As dangling-bond site (back-bonded to one As, one Ga and one In) with the As replaced by Se, near the Al2O3/As-terminated In0.5Ga0.5As(001) interface, 0.9 Å beneath the top (001) surface of In0.5Ga0.5As, As-terminated, in contact with Al2O3, interface 1 | r2SCAN (remark: one site in one model; one charge is only metastable; the same calculation in HSE06 missed its lab check) | transition level above valence band of In0.5Ga0.5As (0/-1) 0.55 eV
Ga-vacancy defect near the interface of a pseudomorphically strained In0.5Ga0.5As epilayer on InP(001), 8.1 Å from the interface 1 plane, in In0.5Ga0.5As, coordinated to 4 As | TASK (remark: one site in one model; one charge is only metastable; the defect moves or rebonds away from this site; not converged with the cell's size; the same calculation in HSE06 missed its lab check) | transition level above valence band of In0.5Ga0.5As (+3/+1) -0.37 eV | transition level above valence band of In0.5Ga0.5As (+2/+1) -0.67 eV | transition level above valence band of In0.5Ga0.5As (+1/0) 0.83 eV